rev-vdW-DF2 predicts that CHCHCCH adsorbed on Rh(100) has a closest C(ads)–Rh(surf) contact of 1.99 Å, an internal C-H bond length of the adsorbate of 1.10 Å and a longest C-C bond length in the adsorbate of 1.46 Å.